NbN (niobium(III) nitride) in P-6m2, one F atom captured by the Nb monovacancy, F adjacent to 2 Nb and 4 N; RPBE on rescaled r²SCAN geometries (remark: not checked against measurements); Eb of interstitial F to the vacancy (no ZPE, Eb > 0 for attraction): 2.78 eV; Eb(F–vacancy) for interstitial F (positive = bound, incl. r²SCAN ZPE): 2.80 eV
TiC (titanium(IV) carbide) in Fm-3m, one F atom captured by the C monovacancy, fluorine with 6 Ti in its first coordination shell; PBEsol on rescaled r²SCAN geometries (remark: not checked against measurements); Eb of interstitial F to the vacancy (no ZPE, Eb > 0 for attraction): 3.28 eV; Eb(F–vacancy) for interstitial F (positive = bound, incl. r²SCAN ZPE): 3.29 eV
TaB2 in P6/mmm, F trapped at a vacancy of B, F next to 1 B; PBEsol on rescaled r²SCAN geometries (remark: not checked against measurements; the real crystal is probably full of vacancies, unlike this ideal one); Eb of interstitial F to the vacancy (no ZPE, Eb > 0 for attraction): 1.89 eV; Eb(F–vacancy) for interstitial F (positive = bound, incl. r²SCAN ZPE): 1.89 eV